## WAs (space group I41md, no. 109)
r2SCAN+rVV10 results
V/N: 16.1 Å^3/atom

## ordered Sc0.5Al0.5N (space group P4/mmm, no. 123), at 6 GPa
SevenNet-0 (machine-learned potential) results
C44: 151.1 GPa